| Formula | Case | Functional | Remark | Result |
|---|---|---|---|---|
| surface reaction CH3NC(CH3)NC* + O* ⟶ CH2NC(CH3)NC* + OH* on the Ir(111) slab | - | optB88-vdW//rev-vdW-DF2 | not checked against measurements | reaction energy (each species adsorbed separately) -0.07 eV |
| reaction Ti(N(CH3)2)4* → Ti(N(CH3)2)3* + N(CH3)2* on Si-terminated C49-TiSi2(021) (axes a < c < b) | - | r²SCAN+rVV10//rev-vdW-DF2 | this method puts whole depositions too far uphill | reaction energy (each species adsorbed separately) -1.23 eV |
| a-HfO2 with a surface OH coverage of 6.7 per nm² | reaction O-H* + HfI4 → O-HfI3* + HI at a full inhibitor layer of acetylacetone (enol) (bound by Hacac + OH* → C5H7O2* + H2O; 3.3 per nm²), less one molecule per cell,, simulation cell cross-section 1.19 nm² | optB88-vdW//r²SCAN+rVV10 | not checked against measurements; one patch of a glass that a learned potential made; the separated products may be too high | reaction energy (from the separated reactants to the separated products) -1.20 eV |
| the reaction MoBr4* + SiI3* → MoBr3* + SiBrI3* on Si-terminated Mo3Si(110) | - | RPBE//rev-vdW-DF2 | this method puts whole depositions too far uphill | reaction energy (each species adsorbed separately) -0.04 eV |
| GaN(0001), with three Cl for every four top Ga atoms | etch step *GaCl + *N + HF(g) + HF(g) → *GaCl-F + *N-H + HF(g) (HF splitting its H-F bond over GaCl and N, with a second HF as the proton's relay), at a site where one N atom starts bonded to Ga at 1.93, Ga at 1.94, Ga at 1.95, Ga at 1.98 Å, 1.05 nm² cell | HSE06-D3(BJ)//r²SCAN+rVV10 | not checked against measurements; other bonds change too; the polar slab has an unscreened field; the product isn't quite the equation's | reaction energy (from the separated reactants to the separated products) 0.76 eV; reaction energy (from the separated reactants to the adsorbed products, before desorption) 0.74 eV |
| SiH2I2(a) → SiH2I(a) + I(a) on the Si-terminated (10-12) face of NbSi2 | - | r²SCAN+rVV10//rev-vdW-DF2 | not checked against measurements; an adsorbate has partly split; a bond is so stretched that an adsorbate may be little more than its pieces | reaction energy (each species adsorbed separately) -0.85 eV |
| the reaction CCO* → C2* + O* on Mo(110) precovered with 10.7 O per nm² | 1.12 nm² cell | r²SCAN+rVV10//rev-vdW-DF2 | not checked against measurements; the layer rearranges into a higher form than its reference, and a lower one may exist; the layer has a lower arrangement that the search missed | reaction energy (each species adsorbed separately) -0.17 eV |
| clean Si(001) 2×1 | reaction SiH2(g) → SiH2* (addition to dangling bonds; the Si atom bridges the two sites) at neighbouring atoms of two dimers in one row (bare Ge and bare Ge), periodic surface cell, 2.36 nm² | rev-vdW-DF2//r²SCAN+rVV10 | not checked against measurements; a state with two lone dangling bonds may have a lower, spin-polarized form; a structure isn't fully relaxed | reaction energy (from the separated reactants to the product) -2.63 eV |
| the reaction AlH(Cp)* → AlH* + (Cp)* on Al-terminated γ-TiAl(110) | - | r²SCAN+rVV10//rev-vdW-DF2 | this method puts whole depositions too far uphill; the slab's lower magnetic state isn't used | reaction energy (each species adsorbed separately) 0.32 eV |
| dissociation of adsorbed CH2NC(CH3)NC into adsorbed CHNC(CH3)NC and H on Rh(111) | - | rev-vdW-DF2 | not checked against measurements | reaction energy (each species adsorbed separately) -0.30 eV |
| TaN(10-11) surface reaction (CH3)3CNH* → (CH3)3CN* + H* (ε phase, N-terminated slab) | - | RPBE//rev-vdW-DF2 | not checked against measurements | reaction energy (each species adsorbed separately) -0.69 eV |
| the reaction CH2C(O)O* + O* → CHC(O)O* + OH* on Ru(10-11) | - | optB88-vdW//rev-vdW-DF2 | not checked against measurements | reaction energy (each species adsorbed separately) 0.65 eV |